At the DFT-PBEsol level, Al2Zn5 (C2/c, #15) shows an electronic density of states near the Fermi level (within about 0.4 eV) of 0.296 states/eV per atom.
According to DFT-HSE06, VTaTi2Ge2 (Immm, #71) has a formation enthalpy of -0.64 eV per atom.
At the PBEsol+DMFT level, Co2Ca2N3 (C2/m, #12) shows a calculated bandgap energy of 0.00 eV.
At the r²SCAN+D3(BJ) level, ordered ZrPtSe2.5Te1.5 (P3m1, #156) (remark: doubtful: it includes the strain energy of another functional's geometry) shows a formation enthalpy of -0.93 eV per atom.
At the DFT-r2SCAN level, ZnCdSe4 (P21/c) (+4.5% shear strain between [001] and [010]) shows a calculated bandgap energy of 1.02 eV.
According to PBEsol+D3, CSe2 (Pbcn, #60) (remark: doubtful) has an average electron effective mass of 0.86 m_0.
At the DFT-HSE06 level, TlHgCsCl6 (P312, #149) shows an average electron effective mass of 0.85 m_0.
According to MACE-MPA-0 (machine-learned potential), SnCdPb2Te4 (R3m, #160) (pressure: 1.5 GPa) has an atomic volume of 31.9 Å3/atom.
According to TASK, NiRuVHf (P4mm, #99) has an electronic density of states near the Fermi level (within about 0.2 eV) of 0.904 states/eV per atom and a mean Fermi velocity ⟨vF⟩ of 2.494 10⁵ m/s.
According to LAK, YSc2Pd3 (P4/mmm) (+1.6% biaxial strain in the (001) plane, other dimensions held) has an electronic density of states near the Fermi level (within about 0.2 eV) of 0.600 states/eV per atom.
According to DFT-HSE06, V2Hf3C4N (R3m, #160) (remark: doubtful: it includes the strain energy of another functional's geometry) has a formation enthalpy of -0.90 eV per atom.
According to DFT-r2SCAN, Ga2In (I4/mmm, #139) (remark: doubtful: the k-mesh, or the interpolation on it, may be too coarse) has an atomic volume of 20.9 Å3/atom.
According to HSE12s, ZnBaSb2 (P4/nmm, #129) has an electronic density of states near the Fermi level (within about 0.2 eV) of 0.098 states/eV per atom.
At the DFT (LDA) level, LaCoGe6 (P4/mmm) (remark: doubtful) shows an electronic density of states near the Fermi level (within about 0.2 eV) of 0.603 states/eV per atom.
At the DFT-HSE06 level, SnPb3SeTe2S (Pmm2, #25) (-1.6% isotropic strain within the (001) plane) (remark: doubtful: the cells may differ in a second way, such as a distortion that only some of them made, so their differences needn't come from the stated change) shows a calculated bandgap energy of 0.26 eV.
According to DFT-r2SCAN, Mo6NiTa2 (C2/m, #12) has a ρ_calc of 11.73 g/cc, a mean nearest-neighbour distance of 2.676 Å, a lattice parameter a of 13.21 Å, a lattice constant b of 4.460 Å, a lattice parameter c of 5.156 Å and a conventional-cell β of 111.8 degrees.
At the BEEF-vdW level, Ca2Sr2Sb2Se (I4/mmm, #139) shows an atomic volume of 35.9 Å3/atom.
According to HISS, CuHg5Ag (Imm2, #44) (cell parameters taken from AgAu5Cu) has a calculated bandgap energy of 0.00 eV.
According to DFT-HSE06, Fe8Ir (I4/mmm, #139) (remark: doubtful: it relaxed to a cell whose proportions differ from the given one's by over 8%) has an atomic volume of 13.0 Å3/atom.
According to DFT-r2SCAN, Pb3In3Ir4 (P2/m, #10) has an electronic density of states near the Fermi level (within about 0.2 eV) of 0.384 states/eV per atom, a GH of 33.81 GPa, a Young's modulus E in the Hill approximation of 93.27 GPa, a Poisson's ratio (Hill) of 0.379, a polycrystalline longitudinal elastic wave velocity vl of 3.535 km/s and a polycrystalline transverse sound velocity of 1.558 km/s.
At the DFT-PBEsol level, hexagonal WO3 (P6/mmm, #191) (+1% isotropic strain within the (11-20) plane) shows an E(ε) − E(0) of 4.293 meV/atom and a mean biaxial stress (tension positive) of 4.829 GPa.
According to DFT-r2SCAN, AlAu2Ca (P63/mmc, #194) has a formation enthalpy of -0.71 eV per atom.
At the DFT-PBEsol level, FeHfBC (P4/nmm, #129) (remark: not the ground state) shows an elastic stiffness coefficient c13 of 126.9 GPa, an elastic stiffness coefficient c33 of 491.8 GPa, an elastic stiffness coefficient c44 of 116.8 GPa, a maximum site-projected spin moment of 1.375 μ_B, a magnetocrystalline anisotropy per atom (positive favours an easy axis over an easy plane) of 0.046 meV/atom and a magnetocrystalline anisotropy constant K (K > 0 for an easy axis) of 0.721 MJ/m³.
According to HSE06+D3(BJ), C10H2Cl2O2S2 (P21/c, #14) (pressure: 8 GPa) has a calculated bandgap energy of 0.78 eV.